Simulation summary

[DD-PBE0] Cd3LiO4Rb in Cm, neutral Li on the Cd site (Li_Cd) (site 3 of 3), 27-atom supercell: calculated largest gap near EF = 1.402 eV, calculated E_LUMO − E_HOMO = 1.344 eV, total magnetization of the cell = 1 Bohr magnetons, largest atomic spin magnetic moment = 0.613 Bohr magnetons
[LDA] Ca2Zn4Ga3Si in P-4m2, Ag substituting for Zn (site 3 of 3), 1 in 12 (remark: doubtful): DOS within ~0.4 eV of EF = 0.311 states/eV per atom